Calculated properties

KRaAsS$_4$ [P2$_1$/m, no. 11] by r²SCAN+rVV10 => distance between the nearest arsenic and sulfur atoms 2.15 Å, distance between the nearest radium and sulfur atoms 3.23 Å, distance between the nearest potassium and sulfur atoms 3.27 Å
FrMg$_4$Bi$_2$Sb [P4/mmm, no. 123] by r²SCAN+rVV10 => distance between the nearest magnesium and bismuth atoms 2.88 Å, distance between the nearest magnesium and antimony atoms 3.00 Å, distance between the nearest francium and bismuth atoms 4.11 Å
MgNiP$_2$O$_7$ [P2$_1$/c, no. 14] by r²SCAN+U => distance between the nearest phosphorus and oxygen atoms 1.50 Å, distance between the nearest magnesium and oxygen atoms 1.96 Å, distance between the nearest nickel and oxygen atoms 2.03 Å
MgNbPt$_2$ [P4/mmm, no. 123] by DFT (r2SCAN) => distance between the nearest magnesium and platinum atoms 2.77 Å, distance between the nearest niobium and platinum atoms 2.82 Å
BaCaAg$_2$Sb$_2$ [P$\bar{3}$m1, no. 164] by r²SCAN+rVV10 => distance between the nearest silver and antimony atoms 2.77 Å, distance between the nearest calcium and silver atoms 3.24 Å, distance between the nearest barium and antimony atoms 3.57 Å
ThRuHg [Cmcm, no. 63] by DFT (r2SCAN) => distance between the nearest ruthenium and mercury atoms 2.78 Å, distance between the nearest thorium and ruthenium atoms 2.79 Å
Mg$_3$Ir$_2$Cu [Cmmm, no. 65] by DFT (r2SCAN) => distance between the nearest magnesium and iridium atoms 2.62 Å, distance between the nearest magnesium and copper atoms 2.68 Å
TlCu$_2$MnTe$_4$ [I$\bar{4}$2m, no. 121] by r²SCAN+rVV10 => distance between the nearest copper and tellurium atoms 2.56 Å, distance between the nearest manganese and tellurium atoms 2.67 Å, distance between the nearest thallium and tellurium atoms 2.88 Å
LaPd6Pt6 [Immm] by DFT (r2SCAN) => distance between the nearest palladium and platinum atoms 2.65 Å, distance between nearest platinum atoms 2.65 Å, distance between nearest palladium atoms 2.76 Å, distance between the nearest lanthanum and palladium atoms 3.14 Å
LaMgZn$_2$ [Fm$\bar{3}$m, no. 225] by DFT (r2SCAN) => distance between the nearest lanthanum and zinc atoms 3.06 Å, distance between the nearest magnesium and zinc atoms 3.06 Å
Sr$_2$Pd$_3$Ge$_5$ [Ibam, no. 72] by DFT (r2SCAN) => distance between the nearest palladium and germanium atoms 2.51 Å, distance between the nearest strontium and germanium atoms 3.18 Å
ZrTi$_2$Sb [Cmcm, no. 63] by DFT (r2SCAN) => distance between nearest titanium atoms 2.80 Å, distance between the nearest titanium and antimony atoms 2.88 Å, distance between the nearest zirconium and antimony atoms 2.93 Å
CaAu$_4$Ga$_4$ [P4$_2$/nmc, no. 137] by DFT (r2SCAN) => distance between the nearest gold and gallium atoms 2.59 Å, distance between the nearest calcium and gold atoms 3.21 Å
LaMg$_2$NbN$_4$ [Pmn2$_1$, no. 31] by DFT (r2SCAN) => distance between the nearest niobium and nitrogen atoms 1.94 Å, distance between the nearest magnesium and nitrogen atoms 2.08 Å, distance between the nearest lanthanum and nitrogen atoms 2.38 Å
NiPdZn$_2$ [P4/mmm, no. 123] by DFT (r2SCAN) => distance between the nearest nickel and zinc atoms 2.57 Å, distance between the nearest palladium and zinc atoms 2.57 Å
Cu$_4$In [Imma, no. 74] by DFT (r2SCAN) => distance between nearest copper atoms 2.43 Å, distance between the nearest copper and indium atoms 2.65 Å